Simulation summary

compound; system; functional; remark; result
amorphous InGaZnO₄ with a low mass density of 5.24 g cm⁻³; "O atom (bonded to 1 In, 1 Ga and 1 Zn; 2.79 Å from the defect) at an O vacancy holding one H (charge +1; as H on metal; the missing O was bonded to 2 Ga and 2 Zn; nearest metals Ga at 1.8 Å, Ga at 1.9 Å, Zn at 2.6 Å, Zn at 3.3 Å and Zn at 3.6 Å)"; HSE06 on r2SCAN geometries; "such values missed their lab check; a learned potential made the glass"; ¹⁷O quadrupole coupling constant (C_Q) -5.62 MHz
amorphous indium zinc oxide with an atomic In:Zn ratio of 1:5; O atom (bonded to 1 In and 3 Zn at 1.99 to 2.16 Å), defect-free, melt-quenched sample 1; r2SCAN; "such values missed their lab check; a learned potential made the glass"; "¹⁷O quadrupole coupling constant (C_Q) 4.01 MHz; electric-field-gradient (EFG) asymmetry η 0.57"
amorphous oxide with a metal composition of In:Ga:Zn = 2:1:2; "O atom (bonded to 2 In and 1 Zn; 2.79 Å from the defect) at an O vacancy holding one H (charge -1; as H on metal; the missing O was bonded to 1 In, 1 Ga and 1 Zn; nearest metals Ga at 1.9 Å, Zn at 1.9 Å, In at 2.2 Å, In at 3.5 Å and Ga at 3.5 Å)"; LAK on r2SCAN geometries; "such values missed their lab check; a learned potential made the glass; it may ionize in a larger cell; metals trap two of the electrons, and in HSE06 such forms are almost never as stable as charge +1"; ¹⁷O quadrupole coupling constant (C_Q) 4.52 MHz
amorphous form of Ga₂O₃; "O atom (bonded to 3 Ga; 3.25 Å from the defect) at an O vacancy (charge +2; the missing O was bonded to 3 Ga; nearest metals Ga at 2.4 Å, Ga at 2.4 Å, Ga at 3.0 Å, Ga at 3.2 Å and Ga at 3.5 Å)"; r2SCAN; "such values missed their lab check; a learned potential made the glass; includes a lasting rearrangement of the glass"; "¹⁷O quadrupole coupling constant (C_Q) 5.55 MHz; electric-field-gradient (EFG) asymmetry η 0.41"
amorphous In-Ga-Zn oxide (In:Ga:Zn = 5:1:3); "O atom (bonded to 2 In and 1 Ga; 2.54 Å from the defect) at an O vacancy (charge +2; the missing O was bonded to 3 In; nearest metals In at 2.1 Å, In at 2.4 Å, In at 2.5 Å, Ga at 3.1 Å and Zn at 3.5 Å)"; LAK on r2SCAN geometries; "such values missed their lab check; a learned potential made the glass"; ¹⁷O quadrupole coupling constant (C_Q) 3.19 MHz
amorphous oxide with a metal composition of In:Ga:Zn = 1:3:2; "O atom (bonded to 1 In, 1 Ga and 2 Zn; 2.98 Å from the defect) at interstitial H (charge -1; as H on metal; nearest metals Zn at 1.6 Å, Ga at 2.2 Å, Zn at 2.7 Å, Ga at 2.9 Å and In at 3.0 Å)"; r2SCAN; "such values missed their lab check; a learned potential made the glass; usually not the lowest form at this charge"; "¹⁷O quadrupole coupling constant (C_Q) 3.19 MHz; electric-field-gradient (EFG) asymmetry η 0.20"
amorphous indium gallium oxide with an atomic In:Ga ratio of 1:5; "O atom (bonded to 3 Ga; 3.97 Å from the defect) at an O vacancy holding one H (charge -1; as H on metal; the missing O was bonded to 1 In and 3 Ga; nearest metals Ga at 1.5 Å, Ga at 2.1 Å, Ga at 2.1 Å, In at 2.3 Å and In at 3.5 Å)"; r2SCAN; "such values missed their lab check; a learned potential made the glass; metals trap two of the electrons, and in HSE06 such forms are almost never as stable as charge +1"; "¹⁷O quadrupole coupling constant (C_Q) 5.46 MHz; electric-field-gradient (EFG) asymmetry η 0.17"
amorphous In-Ga-Zn oxide (In:Ga:Zn = 3:1:2); "O atom (bonded to 1 Ga and 3 Zn; 3.46 Å from the defect) at an O vacancy (charge +2; the missing O was bonded to 1 In, 1 Ga and 2 Zn; nearest metals Zn at 2.6 Å, Zn at 2.9 Å, Ga at 3.1 Å, In at 3.1 Å and In at 3.4 Å)"; LAK on r2SCAN geometries; "such values missed their lab check; a learned potential made the glass; includes a lasting rearrangement of the glass"; ¹⁷O quadrupole coupling constant (C_Q) 3.17 MHz
amorphous indium zinc oxide with an atomic In:Zn ratio of 2:1; O atom (bonded to 4 In at 2.15 to 2.22 Å), defect-free, melt-quenched sample 2; r2SCAN with semicore states; "such values missed their lab check; a learned potential made the glass; the sign means little, as η is near 1"; ¹⁷O quadrupole coupling constant (C_Q) -1.92 MHz
amorphous oxide with a metal composition of In:Ga:Zn = 4:2:3; "O atom (bonded to 2 In and 1 Ga; 2.73 Å from the defect) at interstitial H (charge -1; as H on metal; nearest metals In at 1.8 Å, In at 2.0 Å, Ga at 2.8 Å, Zn at 3.3 Å and Zn at 3.4 Å)"; HSE06 on r2SCAN geometries; "such values missed their lab check; a learned potential made the glass; usually not the lowest form at this charge; includes a lasting rearrangement of the glass"; ¹⁷O quadrupole coupling constant (C_Q) 5.37 MHz
amorphous oxide with a metal composition of In:Ga:Zn = 10:1:1; O atom (bonded to 3 In at 2.09 to 2.18 Å), defect-free, melt-quenched sample 1; HSE06 on r2SCAN geometries; "such values missed their lab check; a learned potential made the glass"; ¹⁷O quadrupole coupling constant (C_Q) 4.93 MHz
amorphous oxide with a metal composition of In:Ga:Zn = 1:3:6; "O atom (bonded to 1 In, 1 Ga and 2 Zn; 3.13 Å from the defect) at an O vacancy (charge +2; the missing O was bonded to 1 In, 1 Ga and 1 Zn; nearest metals Ga at 2.3 Å, Zn at 2.4 Å, In at 2.5 Å, Ga at 2.7 Å and Zn at 3.2 Å)"; LAK on r2SCAN geometries; "such values missed their lab check; a learned potential made the glass"; ¹⁷O quadrupole coupling constant (C_Q) -3.43 MHz
amorphous oxide with a metal composition of In:Ga:Zn = 2:1:1; "O atom (bonded to 2 In and 1 Zn; 3.05 Å from the defect) at interstitial H (charge +1; as a hydroxyl; nearest metals Zn at 2.6 Å, In at 2.6 Å, In at 2.6 Å, Zn at 3.0 Å and Ga at 3.0 Å)"; r2SCAN; "such values missed their lab check; a learned potential made the glass"; "¹⁷O quadrupole coupling constant (C_Q) 5.47 MHz; electric-field-gradient (EFG) asymmetry η 0.74"
amorphous indium gallium oxide with an atomic In:Ga ratio of 1:2; "O atom (bonded to 1 In and 3 Ga; 3.87 Å from the defect) at an O vacancy holding two H (charge 0; as two H on metals; the missing O was bonded to 1 In and 2 Ga; nearest metals Ga at 1.9 Å, In at 2.4 Å, In at 3.1 Å, Ga at 3.3 Å and Ga at 3.4 Å)"; LAK on r2SCAN geometries; "such values missed their lab check; a learned potential made the glass; includes a lasting rearrangement of the glass"; ¹⁷O quadrupole coupling constant (C_Q) -2.93 MHz
amorphous indium gallium oxide with an atomic In:Ga ratio of 3:1; "O atom (bonded to 3 In and 1 Ga; 2.78 Å from the defect) at an O vacancy holding one H (charge +1; as H on metal; the missing O was bonded to 3 In and 1 Ga; nearest metals Ga at 1.7 Å, In at 2.2 Å, In at 2.5 Å, Ga at 3.3 Å and In at 3.4 Å)"; LAK on r2SCAN geometries; "such values missed their lab check; a learned potential made the glass"; ¹⁷O quadrupole coupling constant (C_Q) 3.41 MHz
amorphous In-Ga-Zn oxide (In:Ga:Zn = 2:2:1); "O atom (bonded to 2 In and 1 Ga; 1.88 Å from the defect) at interstitial H (charge -1; as a hydroxyl; nearest metals Zn at 2.5 Å, In at 2.7 Å, In at 2.8 Å, Ga at 2.9 Å and Zn at 2.9 Å)"; HSE06 on r2SCAN geometries; "such values missed their lab check; a learned potential made the glass; it may ionize in a larger cell; metals trap two of the electrons, and in HSE06 such forms are almost never as stable as charge +1; includes a lasting rearrangement of the glass; the sign means little, as η is near 1"; ¹⁷O quadrupole coupling constant (C_Q) -4.23 MHz